Computed values

K2Po (space group Fm-3m) was studied in r²SCAN+D4, where its theoretical bandgap equals 2.03 eV.
Within HSE06, Ag4Cu3Al (space group R3m) is found to have a theoretical bandgap of 0.00 eV.
PtRu2Sc3 (space group P4/mmm) was studied in HSEsol, where its theoretical bandgap equals 0.00 eV.
Rb2NiAs2 (space group Cmcm) was studied in HSE06, where its theoretical bandgap equals 1.52 eV.
Within HSE06, ordered W0.5Mo0.5Al(110) surface (space group P4mm) (4.6 Å slab) is found to have a theoretical bandgap of 0.00 eV.
The (0001) surface of Ir2In3 (space group P-3m1) (22.0 Å film) was studied in WC, where its theoretical bandgap equals 0.00 eV.
AuPdV(110) surface (space group I4mm) (3.9 Å slab) was studied in LDA, where its theoretical bandgap equals 0.00 eV.
GaAgSc2(110) surface (space group P4/mmm) (9.3 Å slab) was studied in HSE06, where its theoretical bandgap equals 0.00 eV.